Task: estimate the r2SCAN result for monoclinic Ru₃Co₄ intermetallic (C2/m, #12) (remark: doubtful: it includes the strain energy of another functional's geometry).
Answer: formation energy 0.4 eV per atom

Q: What does PBEsol give for a neutral missing chromium atom in monoclinic tungsten chromium silicide WCrSi₄ (C2/m, #12) (36-atom simulation cell, with respect to the elemental phases)?
A: The formation energy is 3.2 eV.